First-principles data

PBEsol predicts that Li5OP [F-43m, #216] has a density of 1.351 g cm⁻³, a mean nearest-neighbour distance of 2.054 Å, an a-axis length of 7.377 Å and an avg. NN distance at the P site (16 neighbors) of 3.085 Å.